DFT results

- AgScSe$_{2}$ (P$\bar{3}$m1), temperature: 300, carriers: holes, doping: 19: r²SCAN peak figure of merit with holes at 300 K for an assumed lattice 0.17